LuAlO3 (Pnma), neutral Lu vacancy, Lu-rich by r2SCAN meta-GGA → formation energy E_f 13.8 eV
In2Ba5I2 (Cmce), V_I×, I-rich by r2SCAN+rVV10 → formation energy E_f 3.4 eV
TbSbTe3 (R3m), V_Sb×, Sb-rich by r2SCAN+rVV10 → formation energy E_f 1.3 eV
rock-salt BaO (Fm-3m), neutral O vacancy, O-rich by r2SCAN+rVV10 → formation energy E_f 5.9 eV
GaHg2AgSe4 (I-42m), V_Ag×, Ag-rich by r2SCAN meta-GGA → formation energy E_f 0.9 eV
RuLiGe4 (I4/mcm), V_Ru×, Ru-rich by r2SCAN meta-GGA → formation energy E_f 3.1 eV
ZrY4N5 (I4/m), V_N×, N-rich by r2SCAN meta-GGA → formation energy E_f 4.2 eV
zincblende zinc monosulfide (F-43m), V_S×, S-rich by r2SCAN meta-GGA → formation energy E_f 4.1 eV
TlCaBr3 (Cmcm), neutral Ca vacancy, Ca-rich by r2SCAN+rVV10 → formation energy E_f 8.6 eV
Pd3CaO4 (Pm-3n), V_O×, O-rich by r2SCAN meta-GGA → formation energy E_f 3.4 eV
Sc8C2N3 (C2/m), V_N×, N-rich by r2SCAN meta-GGA → formation energy E_f 4.2 eV
Ti2HfC3 (P-3m1), V_C×, C-rich by r2SCAN meta-GGA → formation energy E_f 0.7 eV